{"compound": "LuH₂I", "space_group": "R3̄m", "method": "optB88-vdW", "electron effective mass [electron masses]": 1.63}
{"compound": "Pb₄Zr₃O₁₀", "space_group": "I4/mmm", "method": "mTASK", "electron effective mass [electron masses]": 0.45}
{"compound": "InSb₃SSe₅", "space_group": "Cm", "method": "rVV10", "remark": "doubtful: the gap is so narrow that the bands may be inverted", "electron effective mass [electron masses]": 0.28}
{"compound": "ordered Cd₂Ta₀.₅Nb₀.₅N₃", "space_group": "C2", "method": "HISS", "electron effective mass [electron masses]": 0.55}
{"compound": "Na2HgCl2Br2", "space_group": "C2", "method": "GGA-PBEsol", "electron effective mass [electron masses]": 0.39}
{"compound": "BaAl2S4", "space_group": "I422", "method": "GGA-PBEsol", "remark": "doubtful", "electron effective mass [electron masses]": 0.62}
{"compound": "ordered Ba₀.₅Sr₀.₅LaF₅", "space_group": "C2", "method": "HISS+SOC", "electron effective mass [electron masses]": 0.78}
{"compound": "ZrHf₂S₂Se₄", "space_group": "P3̄m1", "method": "rVV10", "electron effective mass [electron masses]": 0.48}
{"compound": "MgBe3Se4", "space_group": "P63mc", "method": "mBEEF", "electron effective mass [electron masses]": 0.48}
{"compound": "Sc₃InAl₂N₆", "space_group": "P3̄m1", "method": "GGA-PBEsol", "electron effective mass [electron masses]": 0.46}
{"compound": "Li₃AlGa₂O₆", "space_group": "P3̄1m", "method": "r²SCAN", "electron effective mass [electron masses]": 0.48}
{"compound": "YScIn₂N₄", "space_group": "R3̄m", "method": "GGA-PBEsol", "remark": "doubtful", "electron effective mass [electron masses]": 0.60}
{"compound": "In3Al2P5", "space_group": "I-4m2", "method": "GGA-PBEsol", "electron effective mass [electron masses]": 0.16}
{"compound": "AuAlS₂", "space_group": "R3̄m", "method": "r2SCAN+D3(BJ)", "electron effective mass [electron masses]": 0.32}
{"compound": "Ag2CaSiSSe3", "space_group": "Cm", "method": "r²SCAN", "electron effective mass [electron masses]": 0.21}
{"compound": "Cu₂MnZrSe₄", "space_group": "Fmm2", "method": "HSE", "electron effective mass [electron masses]": 0.59}
{"compound": "CsRbLi₄I₆", "space_group": "C2/m", "method": "SOGGA", "electron effective mass [electron masses]": 0.31}
{"compound": "Pb3SnTe4", "space_group": "R-3m", "method": "GGA-PBEsol", "remark": "doubtful", "electron effective mass [electron masses]": 0.12}
{"compound": "Li4SrSb2", "space_group": "R-3m", "method": "SCAN+rVV10", "electron effective mass [electron masses]": 0.37}
{"compound": "LiZrIrSi", "space_group": "F4̄3m", "method": "TM", "electron effective mass [electron masses]": 0.46}
{"compound": "Sc2S2Se", "space_group": "Immm", "method": "GGA-PBEsol", "electron effective mass [electron masses]": 0.42}
{"compound": "ordered In₀.₆Al₀.₄P₀.₄As₀.₆", "space_group": "R3m", "method": "r²SCAN", "electron effective mass [electron masses]": 0.08}
{"compound": "ordered Mg₀.₄Zn₀.₂Cd₀.₄S", "space_group": "Imm2", "method": "DFT-LDA", "electron effective mass [electron masses]": 0.18}
{"compound": "LaBiO₂Se", "space_group": "P2₁/m", "method": "r²SCAN", "electron effective mass [electron masses]": 0.83}
{"compound": "MgPb3SnTe5", "space_group": "R3m", "method": "mBEEF", "electron effective mass [electron masses]": 0.15}
{"compound": "CsGaTe₂", "space_group": "P1̄", "method": "r²SCAN", "electron effective mass [electron masses]": 0.60}
{"compound": "Ca₂FeO₃", "space_group": "Immm", "method": "BEEF-vdW", "remark": "not the ground state; doubtful: the gap is so narrow that the bands may be inverted", "electron effective mass [electron masses]": 2.04}
{"compound": "ordered KTa₀.₅Nb₂.₅O₈", "space_group": "P1", "method": "GGA-PBEsol", "remark": "doubtful: the cell isn't fully relaxed", "electron effective mass [electron masses]": 1.61}
{"compound": "TiSnSe4", "space_group": "P2221", "method": "GGA-PBEsol", "electron effective mass [electron masses]": 0.38}
{"compound": "SbGa₃Se₄S₂", "space_group": "Cm", "method": "GGA-PBEsol", "electron effective mass [electron masses]": 0.63}
{"compound": "Ca₄SbCl₅", "space_group": "Immm", "method": "BLYP", "remark": "doubtful", "electron effective mass [electron masses]": 0.52}
{"compound": "Ba3NiO4", "space_group": "I4/mmm", "method": "GGA-PBEsol", "remark": "doubtful", "electron effective mass [electron masses]": 0.69}